Q: What does DFT-LDA give for SnZn$_2$Ca (#225) (remark: doubtful: it includes the strain energy of another functional's geometry)?
A: The formation energy per atom is -0.24 eV/atom.

Task: estimate the PET-OMAD-S (machine-learned potential) result for AgYSrS$_2$Se (#63).
Answer: formation energy per atom -1.61 eV/atom

Task: estimate the optPBE-vdW result for GaVZr$_2$N (#36).
Answer: formation energy per atom -0.90 eV/atom

Q: What does HSE06 hybrid DFT give for Pb4S2SeTe (P4mm) (remark: doubtful: it includes the strain energy of another functional's geometry)?
A: The formation energy per atom is -0.51 eV/atom.

Q: What does DFT (PBEsol) give for YInCu (I4mm)?
A: The formation energy per atom is -0.25 eV/atom.

Q: What does WC give for BaRh3Ge2 (P6/mmm) (remark: doubtful: it includes the strain energy of another functional's geometry)?
A: The formation energy per atom is -0.68 eV/atom.

Q: What does r2SCAN meta-GGA give for Ba$_3$GeO$_5$ (#215)?
A: The formation energy per atom is -2.67 eV/atom.

Q: What does r2SCAN meta-GGA give for VP$_2$ (#12)?
A: The formation energy per atom is -0.66 eV/atom.

Q: What does vdW-DF3-opt2 give for NaAgS (P63/mmc)?
A: The formation energy per atom is -0.64 eV/atom.

Task: estimate the DFT (PBEsol) result for Fe2CoGe (F-43m).
Answer: formation energy per atom -0.20 eV/atom

Q: What does MS2 give for HgCdSTe (#6) (remark: doubtful: it includes the strain energy of another functional's geometry)?
A: The formation energy per atom is -0.29 eV/atom.

Q: What does SevenNet-0 (machine-learned potential) give for Ge7Sn (Cm)?
A: The formation energy per atom is 0.02 eV/atom.

Task: estimate the PET-OMat-S (machine-learned potential) result for ZrNb2Mo (P4/mmm).
Answer: formation energy per atom 0.00 eV/atom

Q: What does OFR2 give for YSi$_2$ (#139)?
A: The formation energy per atom is -0.27 eV/atom.

Q: What does MS-PBEl give for LiIr2Ge2 (I4/mmm) (remark: doubtful: it includes the strain energy of another functional's geometry)?
A: The formation energy per atom is -0.34 eV/atom.

Q: What does DFT (PBEsol) give for Pb$_3$SnCaS$_5$ (#44)?
A: The formation energy per atom is -0.86 eV/atom.

Q: What does optPBE-vdW give for GaMg$_3$ (#221)?
A: The formation energy per atom is -0.08 eV/atom.

Q: What does DFT-LDA give for Pb$_5$SiC$_2$ (#160)?
A: The formation energy per atom is 0.93 eV/atom.

Task: estimate the GAM result for Ca$_2$SrNP (#123).
Answer: formation energy per atom -0.43 eV/atom

Task: estimate the r2SCAN meta-GGA result for CdAg$_2$SiS$_3$Se (#8).
Answer: formation energy per atom -0.54 eV/atom

Q: What does DFT (PBEsol) give for Mg7In (Fm-3m)?
A: The formation energy per atom is -0.04 eV/atom.

Task: estimate the HSE06 hybrid DFT result for Ir$_2$SrAs$_2$ (#139).
Answer: formation energy per atom -0.74 eV/atom

Q: What does rSCAN give for Cs2Ag2HfSe2S2 (C2) (remark: doubtful: it includes the strain energy of another functional's geometry)?
A: The formation energy per atom is -1.19 eV/atom.

Q: What does MS-B86bl give for Al$_3$Ni$_4$Pt$_2$Ge$_3$ (#139)?
A: The formation energy per atom is -0.47 eV/atom.

Q: What does HSE06 hybrid DFT give for NbV$_3$Hf$_2$N$_6$ (#187) (remark: doubtful: it includes the strain energy of another functional's geometry)?
A: The formation energy per atom is -1.22 eV/atom.

Q: What does DFT (PBEsol) give for Rb2NaLiTe2 (P-4m2)?
A: The formation energy per atom is -1.01 eV/atom.

Task: estimate the optB88-vdW result for ZrHf2S2Se4 (P-3m1).
Answer: formation energy per atom -1.58 eV/atom

Q: What does HSE06 hybrid DFT give for La4Ni3O8 (I4/mmm)?
A: The formation energy per atom is -2.66 eV/atom.

Q: What does AM05 give for Zn$_2$Ca$_2$Sb$_2$O (#194)?
A: The formation energy per atom is -1.05 eV/atom.

Task: estimate the DFT (PBEsol) result for InRu$_3$Si$_2$ (#123).
Answer: formation energy per atom -0.49 eV/atom

Task: estimate the OFR2 result for CdLaSn (P63/mmc).
Answer: formation energy per atom -0.64 eV/atom

Task: estimate the r2SCAN meta-GGA result for AuCuLaGe$_2$ (#119).
Answer: formation energy per atom -0.62 eV/atom